{"formula": "bare monoclinic ZrO2(-111)", "case": "C atom (bonded to 2 O, and to O and Zr of the surface) of intact adsorbed CO2, coverage 0.75 per nm²", "xc": "r2SCAN ΔSCF on r2SCAN+rVV10 geometries", "remark": "its lab check passed, but had no case like this; less sure, as electrons probably drifted into a level that the hole pulls down", "core-level C 1s binding energy (from the vacuum level of the adsorbate-free surface, calibrated to one measured line) [eV]": 294.55}
{"formula": "bixbyite In2O3", "sg": "Ia-3", "case": "C_O, M_tot = 1 μ_B at q = +5, M_tot = 0 μ_B at q = +4, metastable state at q = +4", "xc": "HISS", "remark": "it has rearranged away from the named sites; one charge is never the lowest (negative U); the same atoms are lower as another defect; an unsure charge correction; the host also self-traps holes; such values missed their lab check", "emission width at 0 K (hole capture at charge +4) [eV]": 0.43}